Simulation summary

At the MACE-MPA-0 (machine-learned potential) level, tetragonal Sr2CuO2ClBr [No. 107] shows a wavenumber of the lowest-lying optical phonon at the Brillouin zone centre (negative if imaginary) of 68.67 cm^-1. According to PET-OMAD-S (machine-learned potential), monoclinic Be2Si2P3Sb [No. 5] has a wavenumber of the lowest-lying optical phonon at the Brillouin zone centre (negative if imaginary) of 124.9 cm^-1. At the PET-MAD-S 1.6 (machine-learned potential) level, orthorhombic La4CuAg5 [No. 38] shows a wavenumber of the lowest-lying optical phonon at the Brillouin zone centre (negative if imaginary) of 31.53 cm^-1. According to MACE-MPA-0 (machine-learned potential), trigonal TaTi2Si2C5 [No. 156] has a wavenumber of the lowest-lying optical phonon at the Brillouin zone centre (negative if imaginary) of 65.56 cm^-1. According to SevenNet-l3i5 (machine-learned potential), tetragonal SiNbO4 [No. 119] has a wavenumber of the lowest-lying optical phonon at the Brillouin zone centre (negative if imaginary) of -113.7 cm^-1. According to GFN1-xTB (tight binding), CoRu8 [I4/mmm] has a wavenumber of the lowest-lying optical phonon at the Brillouin zone centre (negative if imaginary) of 108.3 cm^-1. At the MACE-MPA-0 (machine-learned potential) level, hexagonal TaTiIr6 [No. 187] shows a wavenumber of the lowest-lying optical phonon at the Brillouin zone centre (negative if imaginary) of 99.10 cm^-1. According to SevenNet-l3i5 (machine-learned potential), tetragonal TaMnRh2 [No. 123] (remark: doubtful: it relaxed to a cell whose proportions differ from the given one's by over 8%) has a wavenumber of the lowest-lying optical phonon at the Brillouin zone centre (negative if imaginary) of -63.74 cm^-1.